Computed values

[r2SCAN] Al2Ni6C (space group Fm-3m): formation energy = -0.36 eV per atom
[r2SCAN] HfCu2Rb2Se4 (space group P4_2/mcm): formation energy = -1.14 eV per atom
[r2SCAN] Nb2SnPbS4 (space group P3m1): formation energy = -0.97 eV per atom
[r2SCAN+U] CrNbO4 (space group Cmmm): formation energy = -2.73 eV per atom
[r2SCAN] Ga2Mn2S5 (space group P-3m1): formation energy = -0.94 eV per atom
[r2SCAN] Al4V (space group P2_1/m), NSP calculation: formation energy = -0.19 eV per atom
[r2SCAN] MoTaC (space group P4/nmm): formation energy = -0.47 eV per atom
[HSEsol] Sc2CuTlO4 (space group P-3m1): formation energy = -2.53 eV per atom
[r2SCAN+rVV10] CdMg2N2 (space group P-3m1): formation energy = -0.44 eV per atom
[r2SCAN] CuPt4 (space group I4/m): formation energy = -0.09 eV per atom
[r2SCAN+rVV10] Cs3VSe4 (space group Pnma): formation energy = -1.33 eV per atom
[r2SCAN+rVV10] ThTe2 (thorium ditelluride) (space group P-3m1): formation energy = -1.35 eV per atom